Computed values

Crystal, Space group, Case, Functional, Remark, Result
HF2⁻ attack on SiH3-Cl in water leading to Si–Cl cleavage, -, "associative attack at 1 molar etchant, with 3 more water molecules included explicitly", PBE0-D3(BJ)/SMD//B3LYP-D4, this method missed its lab check, ΔG(separated reactants → reactant complex) at 25 °C 14.3 kJ mol⁻¹; free energy of the adduct intermediate relative to the isolated reactants at 25 °C -16.0 kJ mol⁻¹; ΔG_PC relative to isolated reactants (T = 25 °C) -24.8 kJ mol⁻¹
amorphous In-Ga-Zn oxide (In:Ga:Zn = 5:1:3), -, "Zn atom (bonded to 4 O; 3.84 Å from the defect) at interstitial H (charge +1; as a hydroxyl; nearest metals Zn at 2.3 Å, In at 2.6 Å, In at 2.7 Å, In at 2.8 Å and In at 2.9 Å)", DFT (r2SCAN), "such values missed their lab check; a learned potential made the glass; the sign means little, as η is near 1", electric quadrupole interaction constant C_Q(⁶⁷Zn) 23.1 MHz; quadrupolar asymmetry 0.96
alpha-quartz SiO2, P3_221, "carbon–hydrogen defect pair (C(O)–H(i)), charge -1, atom: C with 1 H at 1.09 Å and 2 Si at 1.73 Å, part of the defect", PBEsol ΔSCF on r2SCAN geometries, such values missed their lab check, C 1s core-level binding energy shift relative to substitutional C on the Si site in charge state 0 -11.54 eV
interstitial H near the interface of nitrided SiO2 on the polar faces of 4H-SiC, -, "4.9 Å into the 4H-SiC from interface 1, the Si face, (0001), of 4H-SiC against nitrided SiO2, bonded to 1 C + 1 Si at charge +1, bonded to 4 Si at charge -1, Fermi level at the VBM of 4H-SiC, against H2 molecules", hybrid DFT (HSE06), one site in one model; its depth differs with its charge; not checked against measurements, ΔH_f (q = -1) 4.18 eV
F on O's site in amorphous In-Ga oxide (In:Ga = 3:1), -, "charge -1, as a fluoride ion, with two electrons trapped near it, with F bonded to In at 2.17 Å, In at 2.28 Å, In at 2.33 Å", DFT (r2SCAN), a learned potential made the glass; in a larger cell the conduction band may take its electrons, highest harmonic frequency from a partial Hessian of the defect atoms only 346 cm^-1; QTAIM charge of that F atom -0.82 e
reaction Co(acac)2* → Co(CH3C(O)CHC(CH2)O)(acac)* + H* on Al/Co-terminated CoAl(110), -, acac: acetylacetonate, RPBE//rev-vdW-DF2, the top lies below the separated reactants or products, transition-state energy referenced to the vapour-phase reactant 0.43 eV
C6H6 adsorbed on W(110), -, -, rev-vdW-DF2, this method missed its lab check on binding energies, "ΔG_ads (harmonic approximation, 200 °C, 10 Pa) -1.35 eV; ΔG_ads (harmonic approximation, 300 °C, 10 Pa) -1.09 eV; ΔG_ads (harmonic approximation, 400 °C, 10 Pa) -0.84 eV"
gas-phase dissociative ionization e⁻ + GeH2(OMe)2 → GeH(OMe)2 + H⁺ + 2 e⁻, -, -, r2SCAN-D4//ωB97X-D3(BJ), not checked against measurements, thermodynamic energy threshold E_thr at 0 K 16.94 eV